Simulation summary

- fluorine substituting for oxygen in amorphous indium gallium zinc oxide (In:Ga:Zn = 2:1:1), oxygen position formerly bound to gallium (1.84 Å), zinc (1.86 Å) and indium (2.14 Å): HSE06 hybrid DFT (remark: a learned potential made the glass; not checked against measurements; one site in one model; includes a lasting rearrangement of the glass) incorporation energy of ½F2 into the O vacancy (initial charge 0, final charge +1, Fermi energy at the CBM, negative if exothermic) -4.71 eV, incorporation energy of ½F2 into the O vacancy (initial charge +2, final charge +1, Fermi energy at the CBM, negative if exothermic) -4.21 eV
- TaP (tantalum phosphide) in I4_1md, glide by [100] on the (010) slip plane, cut between adjacent atomic planes with a spacing of 1.66 Å: r2SCAN meta-GGA (remark: not checked against measurements) γus (normal and lateral relaxation) 2510 mJ/m², fractional slip displacement at the energy maximum, with lateral as well as normal relaxation 0.42
- electron-impact fragmentation of SeO2Cl2 gas into the cation SeOCl2⁺ and the atomic anion O⁻: CCSD(T)//ωB97X-D3(BJ) (remark: not checked against measurements) reaction threshold energy from thermochemistry at 0 K 11.82 eV
- process SiF(OSiH3)3 + H2O → SiH3(OH) + SiF(OH)(OSiH3)2 in the aqueous phase, 1 mol dm⁻³ in pure water, undissociated forms, no explicit solvent: PBE0-D3(BJ)/SMD//B3LYP-D4 (remark: checked against only a few measurements) free energy of reaction ΔGr (T = 25 °C) 6.0 kJ mol⁻¹
- Si-site Sb at the commensurate B20 CoSi(001)/TiN(111) heterointerface, Ti-terminated on the TiN side, area per solute 1.15 nm², supercell with 6:15 surface cells, rotation angle 0°, in-plane strains in TiN of 1.5% and -2.4%: DFT (PBEsol) (remark: the same calculation in r2SCAN missed its lab check; an idealized interface, with no sites tried inside the TiN; the interface was relaxed in a higher electronic state; the conductor would break within itself first) Rice-Wang ΔW_sep per solute, solute retained on the cleaved TiN surface (< 0 embrittling) -0.41 eV
- α-cristobalite SiO2(101) with 4.9 single silanols per nm², reaction O-Zr(C5H5)(NMe2)2* + NH2 → O-Zr(C5H5)(NMe2)(NMeCH2)* + NH3 (hydrogen abstraction by a radical; following O-H* + ZrCp(NMe2)3 → O-Zr(C5H5)(NMe2)2* + HNMe2; the grafted Zr is bonded to one O of the surface), 1.63 nm² cell: r²SCAN+rVV10 highest occupied level of the slab relative to the vacuum level before the reaction -5.35 eV, E_LUMO of the slab vs. vacuum (before the step) -1.30 eV, change in outward dipole moment per cell from the initial surface to the transition state -0.15 e Å, Hirshfeld (stockholder) charge of the reacting C atom in the transition structure -0.07 e
- SiF2I* dissociation to SiF2* + I* on Si-terminated RhSi(011), a MnP-type structure indexed with b < a < c: rev-vdW-DF2 (remark: this method missed its lab check; the saddle has no imaginary mode on a rigid slab) activation barrier relative to the adsorbed reactant 0.00 eV
- gaseous SiI: PBE0-D3(BJ) magnitude of the dipole moment 0.59 D, E_HOMO -5.28 eV, theoretical E_LUMO − E_HOMO 2.04 eV, ZPVE 2.2 kJ mol⁻¹, S° at T = 298 K 253 J/(mol K), harmonic wavenumber of the strongest infrared band 361 cm-1
- SiOCH/Ru(11-20) interface with hcp Ru and a thin melt-quenched SiOCH layer, 58×10¹⁸ atoms/m² layer, arithmetic mean of 2 samples, lateral supercell area 80 Å²: r2SCAN meta-GGA (remark: a learned potential made the layer; some of the deposited atoms didn't stay) average interfacial Ru-C bond length (added atoms to substrate) 2.08 angstrom, average interfacial Ru-H bond length (added atoms to substrate) 1.85 angstrom, average interfacial Ru-O bond length (added atoms to substrate) 2.15 angstrom, average interfacial Ru-Si bond length (added atoms to substrate) 2.54 angstrom
- gas-phase reaction Zr(OMe)4 → ZrH(OMe)3 + HCHO: transition-state theory on PBE0-D3(BJ) (remark: not checked against measurements; the saddle lies below the separated products) log10 k∞ (s⁻¹) at 200 °C -12.7, log10 k∞ (s⁻¹) at 300 °C -7.9, log10 k∞ (s⁻¹) at 400 °C -4.5
- 4H-SiC in P63mc, As on C's site, on the 2b site with 4 Si neighbours at a mean 1.88 Å: r²SCAN with HSE06 band edges + a hydrogenic model with r²SCAN's band mass (remark: the host's gap may be too narrow; this method missed its lab check) (+1/0) donor level above the valence band 3.09 eV, (+1/0) donor level below the conduction band 0.05 eV; vs expt.: SiC (4H, P63mc): defect level below the conduction band 67 meV, or 0.067 eV (for As, donor, hexagonal site, Hall effect)
- gas-phase reaction MoO2(NMe2)2 → MoO2H(NMe2) + MeN=CH2: PBE0-D3(BJ) (remark: not checked against measurements) one-step enthalpic barrier at 298 K 202.9 kJ mol⁻¹, activation entropy ΔS‡ at T = 298 K and p = 1 bar for a single step -6 J/(mol K)